We ran LDA on Al2HfN2 (space group R-3m) and found that its density of states within about 0.2 eV of the Fermi energy is 0.298 states/eV per atom. We ran LDA on La₃AsS₂ (space group Immm) and found that its density of states within about 0.2 eV of the Fermi energy is 0.474 states/eV per atom. We ran HISS on MgScS₂ (space group R3̄m) and found that its density of states within about 0.2 eV of the Fermi energy is 0.326 states/eV per atom, its mean Fermi speed is 5.919 10⁵ m/s, its G_Hill is 61.30 GPa, its modulus of elasticity (Hill average) is 151.3 GPa, its elastic stiffness constant C11 is 175.3 GPa and its elastic stiffness constant C12 is 51.74 GPa. We ran r2SCAN+D3(BJ) on Ti₂CuAl₃ (space group R3̄m) (+0.75% (112̄0) biaxial strain) and found that its density of states within about 0.2 eV of the Fermi energy is 0.463 states/eV per atom, its spin polarization P close to the Fermi level is -39.03 %, its max. atomic spin moment ms is 0.803 Bohr magnetons, its E_strained − E_unstrained is 1.574 meV atom⁻¹ and its average in-plane stress (tensile positive) is 2.250 GPa. When Ca₄Ni (space group Pm3̄m) is calculated with MS2, the density of states within about 0.2 eV of the Fermi energy is 0.690 states/eV per atom. When Ga₃AsBi₂ (space group I4̄m2) (constrained to the Ga₃AsSb₂ lattice) is calculated with PBEsol+D3(BJ), the density of states within about 0.2 eV of the Fermi energy is 0.055 states/eV per atom. When Rb₃O₄F (space group I4/mmm) is calculated with AM05, the density of states within about 0.2 eV of the Fermi energy is 1.444 states/eV per atom. When Hf₂V₃Co (space group R3̄m) is calculated with AM05, the density of states within about 0.2 eV of the Fermi energy is 0.831 states/eV per atom.